Calculated properties

crystal, symmetry, theory, calculated energy gap [eV]
TiGeSi, C2/c, mBEEF, 0.00
GaAl2BP4, "P3m1, No. 156", WC, 0.74
ordered Sc0.5In0.5N, "Cmmm, No. 65", evGW0@r2SCAN, 2.04
CaTlSeCl, "R3m, No. 160", HISS, 3.30